First-principles data

Nb₆RhAu in Pm3̄, (221) surface by r2SCAN → workfunction 3.88 eV
RuZn₄ in I4/m, (110) surface by r2SCAN → workfunction 3.55 eV